We ran LDA on r2SCAN+rVV10 geometries on a zero-bias junction of w-Al0.67Sc0.33N(0001) with Ti-terminated TiN(111) on both sides (8 cation planes thick, ordered alloy with zigzag chains of the rarer cation, rock-salt TiN strained to fit the film, abrupt single-domain model, with 2/3 N added for each outermost cation at its top interface, polarized toward the top interface) (remark: not checked against measurements; the electrode is strained by up to 5.6%; includes any change in the interface's reconstruction) and found that its excess-N formation energy E_f relative to the stoichiometric interface (μN from N2 at 0 K, uncorrected) is -2.91 eV per N added.